MoYN₂ (Pnma) / r²SCAN / mean interband ε2 from 800 to 2500 nm: 12
C₁₆H₁₀O₂S (P1̄) / r2SCAN+rVV10 / mean electron mass: 37.00 m_e
BiPdCa (F4̄3m) / r2SCAN+rVV10 / unscreened plasma energy of free electrons: 4.60 eV / lowest plasmon: 1.77 eV / width of clear window above plasmon: 0.00 eV / sunlight absorbed by an opaque piece: 52 % / daylight through a 10 nm film: 67 % / mean interband ε2 from 800 to 2500 nm: 9.7
Sc3AgAl2 (P4/mmm) / r²SCAN / interband ε2 (0.5 eV): 36 / interband ε2 (0.75 eV): 31 / interband ε2 (1 eV): 26 / interband ε2 (1.25 eV): 28 / interband ε2 (1.5 eV): 28 / interband ε2 (2 eV): 23
CrLiPO₄ (P2₁/m) / r2SCAN+U / mean spins with what they induce (Cr): 4 μB
Ag3AlSn (P21/m) / r²SCAN / unscreened plasma energy of free electrons: 6.54 eV / least unscreened plasma energy over polarisations: 5.02 eV / lowest plasmon: 10.31 eV / plasmonic quality −ε1/ε2 at 633 nm: 0.84 / sunlight absorbed by an opaque piece: 24 % / daylight through a 10 nm film: 20 %
tribarium diantimonide (I4̄2d) / r2SCAN+SOC / valence spin splitting: 0.00 meV / conduction spin splitting: 0.00 meV
PrCeO₂Te (I4mm) / r2SCAN shifted to the HSE06 gap (remark: 4f levels left out) / calculated onset above band gap: 0.40 eV / onset of direct absorption at 10 per μm: 3.04 eV / direct absorption at 589 nm: 0.00 per μm / efficiency of an ideal solar cell 0.5 μm thick by direct absorption: 5.3 %
Ti₄Sb₃ (I4̄3d) / r²SCAN / bulk modulus: 109 GPa
UCrTl₂Cl₈ (P1̄) / r2SCAN+U+rVV10 / nearest neighbours (Cr–Cl): 2.35 Å / nearest neighbours (U–Cl): 2.58 Å / nearest neighbours (Tl–Cl): 3.03 Å
NpTlK₂Te₄ (P2/m) / r2SCAN+rVV10 / states at Fermi level with spin-orbit coupling: 0.39 per eV per atom
C₁₀H₁₀O₄ (P1̄) / r2SCAN+rVV10 shifted to the HSE06 gap / onset of direct absorption at 1 per μm: 6.01 eV / calculated onset above band gap: 0.04 eV / onset of direct absorption at 10 per μm: 6.50 eV / direct absorption at 589 nm: 0.00 per μm / efficiency of an ideal solar cell 0.5 μm thick by direct absorption: 0.0 %
SnGa₂Ta₅ (I4/mcm) / r²SCAN / mean interband ε2 from 800 to 2500 nm: 31
AgTi2(AsO4)3 (R-3c) / r²SCAN / hole mass (in the ab plane): 12 m_e / hole mass (along c): 2.9 m_e
NpYLi₂O₆ (R3̄) / HSE06 / calculated least direct gap: 3.16 eV / calculated band gap with spin-orbit coupling: 2.81 eV / calculated least direct gap with spin-orbit coupling: 2.84 eV
AuPd₅H₄ (C2/m) / r²SCAN / plasma frequency: 5.07 eV / rms Fermi velocity: 6.71 ×10⁵ m/s / resistivity times mean free path: 13.3 ×10⁻¹⁶ Ω m² / lowest plasma frequency: 4.23 eV / highest plasma frequency: 5.97 eV / resistivity times mean free path along best axis: 9.16 ×10⁻¹⁶ Ω m²
Bi₂Sc₄SbSe (P2/m) / r2SCAN+rVV10 (remark: metallic, and in good metals electrons carry most of the heat) / bulk over shear modulus: 1.66 / longitudinal sound speed: 4.39 km/s / transverse sound speed: 2.54 km/s / mean sound speed: 2.82 km/s / Debye temperature: 288 K / minimum lattice thermal conductivity: 0.62 W/(m K)
InTiRh₂ (I4/mmm) / r²SCAN / mean Bader charge (Rh): -0.98 e / mean Bader charge (Ti): 1.51 e / mean Bader charge (In): 0.46 e
Mo₆HfErRb₅O₂₄ (R3̄c) / r²SCAN / energy of formation: -2.51 eV/atom
SnZnTl₂Br₆ (R3̄) / HSE06 / calculated band gap: 2.35 eV
CoZnLi₂F₆ (R3) / r2SCAN+U / effective density of valence states at 300 K: 2.3e+21 per cm³ / distance to the next valence band of its spin: 0.00 eV / distance to the valence top of the other spin: 0.69 eV
NiZr₃N (Cmcm) / r²SCAN / elastic constant (C44): 69.1 GPa / elastic constant (C55): 99.5 GPa / elastic constant (C66): 77.1 GPa
LaMoO4Cl (C2/m) / r²SCAN / electrons per atom (filled shells, O 2p): 4.7 / band centre from the valence band top (filled shells, O 2p): -2.57 eV / electrons per atom (filled shells, Cl 3p): 5.4 / band centre from the valence band top (filled shells, Cl 3p): -0.76 eV
TlFeSe2 (C2/m) / HSE06 / calculated least direct gap: 1.92 eV / calculated band gap with spin-orbit coupling: 1.65 eV; vs lab value: band gap = 0.68 eV (electrical conductivity vs temperature)
YHfIrO6 (P-31c) / r²SCAN / field gradient Vzz (O): 9.04 ×10²¹ V/m² / field gradient's asymmetry (O): 0.40 / quadrupole coupling size (O): 5.60 MHz / highest NQR line (O): 1.63 MHz
Mo (Im-3m) / r²SCAN / elastic constant (C11): 495 GPa / elastic constant (C12): 163 GPa / elastic constant (C44): 106 GPa; vs lab value: C11 = 455 GPa (single crystal), C12 = 176 GPa (bcc), C44 = 109.2 GPa (bcc, 298 K)
AuPd₆Sr₂Sb (C2/m) / r²SCAN / interband ε2 (0.5 eV): 56 / interband ε2 (0.75 eV): 29 / interband ε2 (1 eV): 25 / interband ε2 (1.25 eV): 20 / interband ε2 (1.5 eV): 24 / interband ε2 (2 eV): 19
fresnoite (TiBa₂Si₂O₈) / GW (G₀W₀@r2SCAN) / calculated least direct gap: 7.14 eV / quasiparticle weight at valence top: 0.78 / quasiparticle weight at conduction bottom: 0.76 / calculated band gap with spin-orbit coupling: 7.07 eV / calculated least direct gap with spin-orbit coupling: 7.13 eV
Ba2SnTe5 (Cm) / r2SCAN+rVV10 / density: 5.63 g/cm³; vs lab value: Ba2SnTe5 (monoclinic): density = 5.845 g/cm³ (calculated from lattice parameters, X-ray)
CsUWO6 (Imma) / r2SCAN+U / electron mass (along a): 0.62 m_e / electron mass (along c): 1.2 m_e / electron mass (along b): 2.2 m_e
Cu₄ZrY (Pmmm) / r²SCAN / mean Bader charge (Y): 1.60 e / mean Bader charge (Zr): 1.52 e / mean Bader charge (Cu): -0.78 e
Zn₆Au₄Ba (P6̄m2) / r²SCAN / plasma frequency: 5.30 eV / rms Fermi velocity: 6.82 ×10⁵ m/s / resistivity times mean free path: 13.1 ×10⁻¹⁶ Ω m² / lowest plasma frequency: 4.48 eV / highest plasma frequency: 6.63 eV / resistivity times mean free path along best axis: 9.20 ×10⁻¹⁶ Ω m²